{"formula": "polar orthorhombic ZrO2 (space group 29) with cation-site La at 6.25% and compensating O vacancies on 1.56% of the O sublattice", "case": "film orientation (111), biaxial strain +2%, one Zr30La2O63 SQS, switching path: uniform, via Pbcm, oxygen through the cation planes", "xc": "PBEsol", "remark": "not checked against measurements", "polarization reversal barrier [meV per formula unit]": 135.9, "energy of the polarization-reversed state with respect to the starting state, for a fixed dopant arrangement [meV per formula unit]": -0.9, "P_s along c (ΔP/2) [μC cm⁻²]": 70.0}
{"formula": "decomposition of adsorbed Zn(C2H5)2 to adsorbed Zn(C2H5) and adsorbed C2H5 on Rh(111) with 15.9 preadsorbed Zn atoms per nm²", "case": "simulation cell of 1.01 nm² in the surface plane", "xc": "RPBE//rev-vdW-DF2", "remark": "the reactant is unbound in this method, so this means little", "activation energy from the adsorbed reactant [eV]": 0.35}
{"formula": "amorphous In-Ga-Zn-O (In:Ga:Zn = 2:1:3)", "case": "In atom (neighbours O at 2.20, 2.20, 2.24, 2.28 and 2.37 Å; nearest metal Zn at 2.99 Å; 2.13 Å from the defect) with the most spin in its sphere at an O vacancy with one H 2.9 Å away (charge 0; as H on metal; the missing O was bonded to 3 In; the metals nearest to the vacant site are In at 2.1 Å, In at 2.5 Å, In at 2.6 Å, Ga at 2.7 Å and Ga at 3.1 Å)", "xc": "r²SCAN", "remark": "a learned potential made the glass; the structure isn't a minimum in HSE06; it may ionize in a larger cell; this form is never the stable one in HSE06", "N_s↑ − N_s↓ in the atom's PAW sphere [electrons]": 0.146, "atomic p spin population (PAW sphere) [electrons]": 0.067, "l = 2 spin population in the atom's PAW augmentation sphere [electrons]": 0.002}
{"formula": "wurtzite gallium nitride", "case": "defect pair of Ga-site Mg and an interstitial Be atom, charge +1, Cs symmetry, local vibrational mode: the highest of 8", "xc": "PBEsol at r2SCAN's lattice", "harmonic frequency ω [cm^-1]": 847}
{"formula": "bare RuO2 film surface, (110) orientation", "case": "reaction ZnEt2 → ZnEt* + Et* (dissociative adsorption), 1.18 nm² slab cell", "xc": "RPBE//r2SCAN+rVV10", "remark": "r2SCAN+rVV10 missed its lab check on barriers; a lower path may exist; its electronic state is in doubt; r2SCAN+rVV10's magnetism here may be an artefact", "surface reaction barrier from the adsorbed reactant, E_act [eV]": 0.37, "saddle-point energy relative to the separated reactants [eV]": 0.65, "reverse barrier [eV]": 0.85, "overall energy barrier (largest rise from any state to a later one) [eV]": 0.65}
{"formula": "amorphous In-Ga-Zn-O (In:Ga:Zn = 3:2:1)", "case": "O atom (bonded to 1 In and 2 Ga; 3.11 Å from the defect) at interstitial H (charge -1; as H on metal; nearest metals Ga at 1.7 Å, Ga at 1.9 Å, Ga at 2.8 Å, Ga at 2.9 Å and In at 3.3 Å)", "xc": "r²SCAN", "remark": "not checked against measurements; a learned potential made the glass; usually not the lowest form at this charge; without the cell's charged background, about 0.2 eV higher per unit of positive charge; with the core hole its sign may differ", "ΔE_B(O 1s, initial state) with respect to the pristine-film O average [eV]": -0.11, "ΔE_B(O 1s, initial state) with respect to the same site in the defect-free cell [eV]": -0.20}
{"formula": "alpha-aluminum oxide", "case": "Al-site Li, charge -1, spin 1/2, about C1 symmetry, nucleus: O with 3 Al at 1.87 to 2.01 Å, with the most spin", "xc": "r2SCAN on HSE06 geometries", "remark": "in a test radical the isotropic part was over 25% off the all-electron value", "isotropic hyperfine interaction with the oxygen-17 nucleus [MHz]": -88.2, "¹⁷O anisotropic hfi parameter (A∥ − a)/2 [MHz]": -106}
{"formula": "InGaZnO4 (amorphous, surface OH: 6.9 nm⁻²)", "case": "band of the rock of CH3 bonded to Si (the highest in wavenumber of 3 such; 3 modes per cell) at the reacting site after the step O-H* + SiMe3(NMe2) → O-SiMe3* + HNMe2, lateral cell size 1.2 nm²", "xc": "r2SCAN+rVV10", "remark": "not checked against measurements; one small patch, and a learned potential made the glass; the product may have lower forms", "out-of-plane IR intensity per cell [km/mol]": 60}